DFT results

[PET-MAD] Sc6Sb5Te in C2/m, monoclinic, temperature: 1200: spread in axial thermal expansivity (largest minus smallest) from 300 to 1200 K, by molecular dynamics with a foundation-model potential = 0.4 ×10⁻⁶ K⁻¹
[PET-MAD] Sc5Te6 in C2/m, monoclinic, temperature: 1200: spread in axial thermal expansivity (largest minus smallest) from 300 to 1200 K, by molecular dynamics with a foundation-model potential = 0.6 ×10⁻⁶ K⁻¹